formula	symmetry	system	functional	result
PbSi2N4	I-42d	with the lattice vectors of GeSi2N4	DFT (PBE)	lowest Γ-point phonon frequency excluding acoustic modes (imaginary reported as negative) 76.75 cm^-1; direction-averaged optical dielectric constant 6.593; direction-averaged n(0) 2.568
cubic TiH2	-	(110)-plane biaxial strain: -1.5%	r2SCAN meta-GGA	DOS near EF (about ±0.2 eV) 0.435 states/eV per atom; average Fermi velocity 2.097 10⁵ m/s; total energy per atom referenced to zero strain -1.394 meV/atom; mean in-plane stress σ∥ (positive = tensile) 0.046 GPa
In2B3As5	Fmm2	pressurized to 0.5 GPa	rev-vdW-DF2	DOS near EF (about ±0.2 eV) 0.373 states/eV per atom
MgZnSi2O6	R3	-	GW (G0W0 from PBEsol)	computed smallest valence-to-conduction band gap at the same k-point 7.643 eV